* HgPbSe2 (P-4m2), +3% biaxial strain in the (110) plane: HSE06 hybrid DFT volume 34.8 Å³ per atom
* Ni₃PtSi₂ (P4mm): MACE-MPA-0 (machine-learned potential) shear modulus (Hill average) 40.61 GPa, Young's modulus (Hill average) 113.8 GPa, elastic constant C11 214.1 GPa, elastic constant C12 186.8 GPa, elastic constant C13 149.5 GPa, elastic constant C33 325.4 GPa